First-principles data

crystal & symmetry & functional & result \\
\hline
silver titanium telluride Ag$_2$TiTe$_3$ & C2/m & HSE & calculated band-gap energy 0.6 eV \\
Li$_4$Ni$_3$Ti$_3$Sn$_2$O$_{16}$ & P1 & r2SCAN+U & average Bader volume per Li atom 3.0 Å³; average Bader volume per Ni atom 8.1 Å³; average Bader volume per Ti atom 6.7 Å³; average Bader volume per Sn atom 10.2 Å³; average Bader volume per O atom 13.2 Å³ \\
O6 Sc1 Sn1 Ta1 & P42nm & r²SCAN & electron eff. mass (ab plane) 1.8 mₑ; conduction-band effective mass along c 0.55 mₑ \\
strontium yttrium fluoride Sr$_{13}$Y$_6$F$_{43}$ & R3 & r²SCAN & cell volume per atom 14 Å^3/atom \\
sodium silver tin oxide Na$_3$AgSn$_2$O$_6$ & C2/m & r²SCAN & b-axis hole effective mass 5.7 mₑ; hole mass m$_h$ at 15 degrees from [101] 8.7 mₑ; hole mass m$_h$ at 14 degrees from [10−1] 25 mₑ \\
potassium lead beryllium bromide KPbBeBr$_5$ & C2/c & r2SCAN+rVV10 & EFG V$_{zz}$ (K) -1.96 ×10²¹ V/m²; EFG asymmetry parameter η at the K site 0.93; K quadrupolar coupling magnitude 2.85 MHz; highest K NQR frequency 1.62 MHz; EFG V$_{zz}$ (Pb) -21.8 ×10²¹ V/m²; EFG asymmetry parameter η at the Pb site 0.37 \\
Ta$_5$Cr$_4$Fe intermetallic & P4/mmm & r²SCAN & Cr spin moment magnitude (with SOC) 0.96 μ_B; Fe spin moment magnitude (with SOC) 1.28 μ_B \\
Zr$_3$Co$_2$Ru intermetallic & Cmmm & r²SCAN & real part of the relative permittivity at 633 nm 9.6; imaginary part of the dielectric function at 633 nm 20 \\
Pd$_4$Au$_4$In intermetallic & I4/mmm & r²SCAN & indium 5p occupation number per atom 2.0; band center ε_5p − E$_F$ of occupied In states -4.07 eV \\
Y$_3$NiPd$_2$ intermetallic & P2$_1$/m & r²SCAN & maximum ρλ over the transport axes 25.4 ×10⁻¹⁶ Ω m² \\
lithium bismuth manganese oxide LiBi$_2$MnO$_6$ & R3 & r2SCAN+U & separation of the two highest valence bands in the VBM spin channel 0.05 eV \\
yttrium nickel rhodium boride YNiRh$_2$B & P4/mmm & r²SCAN & average Bader volume per Y atom 13.3 Å³; average Bader volume per Ni atom 13.2 Å³; average Bader volume per Rh atom 17.9 Å³; average Bader volume per B atom 7.1 Å³ \\
Ba$_3$AgGa intermetallic & C2/m & r²SCAN & Ba 5d partial density of states at the Fermi level per eV per Ba atom 0.93; Ag 4d partial density of states at the Fermi level per eV per Ag atom 0.017; Ga 4s partial density of states at the Fermi level per eV per Ga atom 0.039; Ga 4p partial density of states at the Fermi level per eV per Ga atom 0.41 \\
BaAl2Ge2 & Pnma & r²SCAN & elastic modulus c$_{11}$ 90.9 GPa; elastic modulus c$_{12}$ 34.8 GPa; elastic modulus c$_{13}$ 33.8 GPa; elastic modulus c$_{22}$ 114 GPa; elastic modulus c$_{23}$ 28.8 GPa; elastic modulus c$_{33}$ 127 GPa \\
Dy1 Ir2 Si2 & I4/mmm & r²SCAN & Dy 5d partial density of states at the Fermi level per eV per Dy atom 0.57; Ir 5d partial density of states at the Fermi level per eV per Ir atom 0.30; Si 3p partial density of states at the Fermi level per eV per Si atom 0.19 \\
Y$_4$Co$_4$Al intermetallic & C2/m & r²SCAN & formation energy per atom -0.2 eV/atom \\
C$_{10}$H$_{16}$FeN$_6$O$_2$ & Cc & HSE & calculated smallest direct band-gap energy E$_g$,dir 3.55 eV; calculated E$_g$ (with SOC) 3.55 eV \\
Ba$_6$Pd$_2$AgAu intermetallic & R3 & r²SCAN & elastic modulus c$_{15}$ -0.3 GPa \\
Zr$_2$CuAl$_5$ intermetallic & Pbam & r²SCAN & lightness (L*) 77; color coordinate a* -2; CIELAB b* (+ yellow, − blue) -1; C* value in CIELAB color space 2 \\
thallium gallium tin selenide TlGaSnSe$_3$ & Cmcm & r2SCAN+rVV10 & absorption cross section per unit volume of a small sphere in water from 400 to 700 nm 7.3 μm²/μm³; absorption cross section per unit volume of a small sphere in water from 700 to 1350 nm 2.3 μm²/μm³ \\
LaY2Al3 & P4/mmm & r²SCAN & density of states at the Fermi level 0.39 per eV per atom \\
calcium molybdenum oxide CaMo$_2$O$_4$ & Pnma & r2SCAN+U & modulus of elasticity in shear 72.4 GPa; Young's modulus 190 GPa; Poisson's ratio 0.31; density 5.89 g/cm3; bulk modulus 166 GPa; universal anisotropy index A^U 0.14 \\
Ba$_2$Pt$_5$Au$_{12}$ intermetallic & R-3m & r²SCAN & minimum Pt–Au interatomic distance 2.75 angstrom; minimum Pt–Pt interatomic distance 2.81 angstrom; minimum Ba–Pt interatomic distance 3.29 angstrom \\
AlVSbO$_6$ & P4$_2$nm & HSE & calculated smallest direct band-gap energy E$_g$,dir 3.35 eV; calculated E$_g$ (with SOC) 3.10 eV \\
bismuth manganese chloride BiMn$_2$Cl$_8$ & P-1 & r2SCAN+U+rVV10 & normalized first moment of the occupied Cl 3p projected density of states about the VBM -2.45 eV \\
strontium rhodium indium antimonide Sr$_2$Rh$_4$InSb$_3$ & P-4m2 & r²SCAN & formation energy per atom -0.8 eV/atom \\
Nb4MoSb4 & I4/m & r²SCAN & ω$_p$ 2.38 eV; RMS Fermi velocity 3.27 ×10⁵ m/s; ρ$_0$ × λ 31.0 ×10⁻¹⁶ Ω m²; plasma frequency along the direction where it is lowest 1.64 eV; plasma frequency along the direction where it is highest 2.67 eV; resistivity × MFP along the best axis 25.0 ×10⁻¹⁶ Ω m² \\
Pd$_6$Pt$_2$Sn intermetallic & C2/m & r²SCAN & calculated band-gap energy 0.0 eV \\
La$_3$O$_2$N & Fddd & r²SCAN & ω$_p$ 4.92 eV; RMS Fermi velocity 6.89 ×10⁵ m/s; ρ$_0$ × λ 14.8 ×10⁻¹⁶ Ω m²; plasma frequency along the direction where it is lowest 4.89 eV; plasma frequency along the direction where it is highest 4.95 eV; resistivity × MFP along the best axis 14.5 ×10⁻¹⁶ Ω m² \\
C$_{21}$H$_{14}$N$_2$O & P2$_1$ & r2SCAN+rVV10 & carbon 2p occupation number per atom 2.7; normalized first moment of the occupied C 2p projected density of states about the VBM -5.22 eV; hydrogen 1s occupation number per atom 0.7; normalized first moment of the occupied H 1s projected density of states about the VBM -6.42 eV; oxygen 2p occupation number per atom 4.7; normalized first moment of the occupied O 2p projected density of states about the VBM -4.19 eV \\
strontium iridium indium germanide Sr$_2$Ir$_4$InGe$_3$ & P-4m2 & r²SCAN & DOS at the Fermi level (SOC included) 0.42 per eV per atom \\
cerium cobalt germanide CeCoGe$_3$ & I4mm & r²SCAN & mean net atomic charge of Ce from Bader analysis 1.50 e; mean net atomic charge of Co from Bader analysis -0.46 e; mean net atomic charge of Ge from Bader analysis -0.35 e \\